DFT results

| Crystal | Space group | System | Functional | ⟨d_NN⟩ [Å] | Distance between the top and bottom atomic planes of the slab [Å] | Minimum atomic pair distance r_min [Å] |
|---|---|---|---|---|---|---|
| Gd2Te3 | Pnma | (100) surface, 17.9 Å film | GGA-PBEsol | 3.042 | 17.62 | 2.937 |
| Be2Hf | P6/mmm | (11-20) surface, 9.4 Å film | r²SCAN | 2.321 | 7.459 | 2.157 |
| Ti₂GaC(112̄0) surface | R3m | 7.6 Å thin film | r²SCAN | 2.193 | 6.043 | 1.991 |
| La₂Au₂Al(101) surface | P4/mbm | 10.8 Å thin film | r²SCAN | 2.888 | 9.636 | 2.621 |
| RbBiF₆(112̄0) surface | R3̄ | 3.9 Å thin film | r²SCAN | 2.095 | 2.790 | 1.998 |
| Mg₂Cd₃Se₂Te₃(010) surface | Cm | 4.5 Å thin film | HSE | 2.603 | 3.041 | 2.488 |
| V5Ru6Si | Cmmm | (010) surface, 12.7 Å film | r²SCAN | 2.510 | 10.82 | 2.406 |
| HgBiAs | P3m1 | (11-20) surface, 8.2 Å film | r²SCAN | 2.768 | 6.767 | 2.593 |